Calculated properties

Ir$_{3}$Si (001)/polar orthorhombic ZrO$_{2}$ (100) interface
functional: r2SCAN+rVV10
shortest interatomic distance across the interface: 2.06 angstrom
interface dipole Δ: 0.460 eV

Cu (100)/ThOTe (001) interface
functional: r2SCAN+rVV10
shortest interatomic distance across the interface: 2.62 angstrom
interface dipole Δ: -0.0464 eV

Fd-3m NdMg2(110) on I-42d SiO2(100)
functional: r2SCAN+rVV10
shortest interatomic distance across the interface: 1.98 angstrom

Al (111)/PbSe (111) interface, coincidence cell 3
functional: r2SCAN+rVV10
shortest interatomic distance across the interface: 2.92 angstrom
interface dipole Δ: 0.147 eV

Nb (110)/SrGa$_{4}$O$_{7}$ (001) interface
functional: r2SCAN+rVV10
shortest interatomic distance across the interface: 2.10 angstrom
interface dipole Δ: 1.37 eV

F-43m BAs(110) on P3221 SiO2(10-10), fit 3
functional: r2SCAN+rVV10
shortest interatomic distance across the interface: 1.41 angstrom

C2/m Gd3BiO3(100) on Fd-3m Si(100)
functional: r2SCAN+rVV10
shortest interatomic distance across the interface: 1.77 angstrom
interface dipole Δ: -2.15 eV

P63/mmc Ti2AlN(0001) on P63/m Si3N4(10-10)
functional: r2SCAN+rVV10
shortest interatomic distance across the interface: 2.05 angstrom
interface dipole Δ: -0.526 eV

Au (110)/KBiS$_{2}$ (10-14) interface
functional: r2SCAN+rVV10
shortest interatomic distance across the interface: 2.44 angstrom
interface dipole Δ: 1.87 eV

NdTe (100)/Y$_{2}$Ti$_{2}$O$_{7}$ (100) interface
functional: r2SCAN+rVV10
shortest interatomic distance across the interface: 2.18 angstrom
interface dipole Δ: -1.73 eV

Fm-3m Ag(111) on Fm-3m Li2Se(111)
functional: r2SCAN+rVV10
shortest interatomic distance across the interface: 2.68 angstrom
interface dipole Δ: 1.52 eV

CuAu$_{3}$ (111)/Si (111) interface
functional: r2SCAN+rVV10
shortest interatomic distance across the interface: 2.38 angstrom
interface dipole Δ: 0.141 eV

Ru (0001)/ZnSiO$_{3}$ (100) interface
functional: r2SCAN+rVV10
shortest interatomic distance across the interface: 2.20 angstrom

Ru (10-10)/MgSiAs$_{2}$ (110) interface
functional: r2SCAN+rVV10
shortest interatomic distance across the interface: 2.36 angstrom
interface dipole Δ: 0.339 eV

P4/mcc TaTe4(100) on Fm-3m MgO(100)
functional: r2SCAN+rVV10
shortest interatomic distance across the interface: 3.13 angstrom
interface dipole Δ: 0.0584 eV

PdGa (110)/GaP (110) interface
functional: r2SCAN+rVV10
shortest interatomic distance across the interface: 2.31 angstrom
interface dipole Δ: -0.418 eV